Simulation summary

PW91 predicts that TaVN2 (P4/mmm) (at 5 GPa) has a N(E) within ~0.2 eV of E_F of 0.720 states/eV per atom and an average Fermi velocity of 4.896 10⁵ m/s.
r2SCAN predicts that an ultrathin sheet of Zr3SSe3Te2 has a CBM depth below vacuum of 4.92 eV.